Computed values

Formula; Space group; Case; Theory; Remark; Result
Cr2C(11-20) slab; R-3m; 6.9 Å film; DFT (PBEsol); -; "density of states N(E) averaged over approximately EF ± 0.2 eV 1.058 states/eV per atom; electron spin polarization in an energy window around EF 6.14 %; largest local magnetic moment (spin contribution) 0.929 μ_B"
CaV2O6; C2/c; Ti substituting for V, 1 in 8; DFT (PBEsol); -; "total magnetic moment per cell 1 μ_B; largest local magnetic moment (spin contribution) 0.455 μ_B"
Cu2SiSeTe2; Cmc21; (010) surface, 10.5 Å film; WC; -; CBM depth below vacuum 4.55 eV
SnScZr5Mg; Amm2; -; HISS; -; "density of states N(E) averaged over approximately EF ± 0.4 eV 0.745 states/eV per atom; enthalpy of mixing ΔH_mix from the P-6m2 end members MgZr6Sn and MgSc6Sn 23.44 meV/atom"
Rh6HfGe3P; P-6m2; Sn dopant on a Ge site, 1 in 9; r2SCAN meta-GGA; -; "unit cell dimension a 7.072 angstrom; length of lattice vector c 3.767 angstrom; doped-site bond distance d_avg, averaged over the 6 nearest neighbours 2.617 angstrom; per-atom volume change ΔV/V0 1.773 %"
CuSiO3; Pmma; -; HSE06+D3(BJ); not the ground state; "theoretical energy separation between the highest filled and lowest empty states 3.865 eV; largest local magnetic moment (spin contribution) 0.751 μ_B"
HMnCl3; P-1; -; TASK; not the ground state; largest local magnetic moment (spin contribution) 4.627 μ_B
SnZr4C2Se(11-20) slab; P-6m2; 6.8 Å film; HSE06 hybrid DFT; doubtful: it includes the strain energy of another functional's geometry; specific surface energy 2.09 J m-2